First-principles data

Formula  Symmetry  System  Functional  Remark  Mean density of states in a window of roughly ±0.4 eV centred on E_F [states/eV per atom]
Ti5Nb3C4  Cm  -  r²SCAN+rVV10  -  0.596
PtCoO2  R-3m  Ag substituting for Pt, 1 in 7  r²SCAN-L  doubtful: the average over energy may be far from the value at the Fermi level itself, and can even change the other way  0.184
tetragonal Ge4 Pd1 Rh3 Sr2  P-4m2, tetragonal  -  optB86b-vdW  -  0.625
211 MAX phase Nb2AlC  -  -  rev-vdW-DF2  -  0.363